DFT results

With r2SCAN, we obtain for Mg2InB2 in R-3m a cell volume per atom of 14.4 A^3/atom.